First-principles data

Formula	Symmetry	System	Method	Computed band gap E_g [eV]
(100)-oriented Na2Tl3Br5 surface	C2/m, #12	12.7 Å film	HSE06	3.6
(111)-oriented RhPt3 surface	Pm-3m, #221	9.0 Å film	LDA	0.0
(10-10)-oriented Sc4Au3Sn surface	R-3m, #166	6.9 Å film	MS1	0.0
Zr8Ni2AlGa	P422	-	HSE06	0.0